Computed values

At the r²SCAN level, NiPtZn<sub>2</sub> [No. 225] shows a DOS(E<sub>F</sub>) of 0.38 per eV per atom.